DFT results

formula	theory	theoretical lowest direct bandgap [eV]
zinc-blende beryllium sulphide	HSE06 hybrid DFT	6.841